* BiMnSe3 in P21/m: DFT-HSE06 density of states within about 0.2 eV of the Fermi level 0.264 states/eV per atom, spin polarisation near the Fermi level 53.74 %, largest spin moment on one atom 3.913 μB
* SnInZn2Ba in P4/nmm, (100)-oriented surface, 4.6 Å thick layer: DFT-r2SCAN surface energy 0.7 J/m2
* ordered SrS0.25Se0.75 in P2/c, Sb on the Se site (SbSe) (site 3 of 3), substitution level 1/12: GW (G0W0@r²SCAN) theoretical widest gap near the Fermi level 1.266 eV, theoretical gap between filled and empty levels 1.143 eV
* VTi3Te6 in R-3, neutral Ti vacancy (Vac_Ti) (6-fold site), 30-atom supercell: DFT-HSE06 (remark: doubtful) net spin moment of the cell 4.983 μB, largest spin moment on one atom 2.528 μB
* andalusite (Al2SiO5), In on the Si site (InSi), substitution level 1/4: DFT-HSE06 theoretical widest gap near the Fermi level 3.126 eV, theoretical gap between filled and empty levels 2.916 eV, net spin moment of the cell 1 μB, largest spin moment on one atom 0.535 μB [measured: undoped Al2SiO5 (andalusite, Pnnm): band gap 9.2 eV (300 K, normal-incidence specular reflectance)]
* CaN6 in Fddd, Se on the N site (SeN) (3-fold site), doped with 2.08% selenium: DFT (LDA) theoretical gap between filled and empty levels 0.670 eV
* WPt2 in Immm, Y substituting for Pt, 1 in 18: MACE-MPA-0 (machine-learned potential) substitution energy 1.1 eV
* NiCo3 in Pmmn: DFT (LDA) density of states within about 0.2 eV of the Fermi level 0.781 states/eV per atom, spin polarisation near the Fermi level -56.65 %, largest spin moment on one atom 1.586 μB
* BaB2VO6 in R-3: WC theoretical widest gap near the Fermi level 1.051 eV, theoretical gap between filled and empty levels 0.000 eV
* CsC in Pnma: DFT-PBEsol volume 30 Å³/atom
* Rh2Cu2Zn3 in R-3m, (0001) surface, 18.1 Å film: MS-PBEl work function 4.5 eV
* ordered InP0.5Sb0.5 in P-3m1, neutral Sb vacancy (VSb) (site 1 of 2), pure-element reservoirs, 36-atom supercell: PET-OMat-S (machine-learned potential) formation energy 0.1 eV
* PtTi2Si2 in P4/mbm, neutral Ti on the Pt site (TiPt), 30-atom supercell: DFT-r2SCAN density of states within about 0.4 eV of the Fermi level 0.585 states/eV per atom
* Bi2MnGeS6 in R3, neutral Mn on the Bi site (MnBi) (site 2 of 2), 30-atom supercell: DFT-HSE06 (remark: not the ground state; doubtful: the moment doesn't fit the electron count, so bands are partly filled on this k-mesh) theoretical widest gap near the Fermi level 0.328 eV, theoretical gap between filled and empty levels 0.000 eV, net spin moment of the cell 16 μB, largest spin moment on one atom 4.465 μB
* ordered CdSe0.2Te0.8 in I-4m2, Bi on the Te site (BiTe) (site 2 of 2), substitution level 1/12: DFT-r2SCAN lattice constant a 4.558 Å, lattice constant c 32.77 Å, mean distance from the doped site to its 4 nearest neighbours 2.850 Å, change in volume per atom 0.456 %
* MnCo3Ga4 in P4/mmm, Fe substituting for Co (8-fold site), 1 in 12: PET-OMat-S (machine-learned potential) substitution energy 0.4 eV